InGaAlAs3 in Cm, no. 8 by GGA-PBEsol -> B0 65 GPa
TiZrNTe2, free-standing 2D crystal, under an in-plane biaxial strain of -0.75% by GGA-PBEsol (remark: doubtful) -> work function 4.37 eV